At the r2SCAN+rVV10 level, C₁₂H₁₁NO₇ in P1̄ shows an electron effective mass m* of 13.00 m_0.
At the r2SCAN+U level, NaLaNiWO₆ in P2₁/m shows an electron effective mass m* of 6.30 m_0.
According to r2SCAN meta-GGA, LiAgTcCl₆ in P3̄1c has an electron effective mass m* of 8.00 m_0.
At the r2SCAN+U level, FeGeSbO6 in P-31c shows an electron effective mass m* of 7.60 m_0.
At the r2SCAN+rVV10 level, BaLa₂MnSe₅ in I4/mcm shows an electron effective mass m* of 0.55 m_0.
According to r2SCAN+rVV10, aminosuccinic acid in P2₁ has an electron effective mass m* of 3.90 m_0.
At the r2SCAN+rVV10 level, KMo₂O₂F₉ in P2/c shows an electron effective mass m* of 21.00 m_0.
At the r2SCAN meta-GGA level, Rb₃Gd(BO₃)₂ in P3̄m1 shows an electron effective mass m* of 0.55 m_0.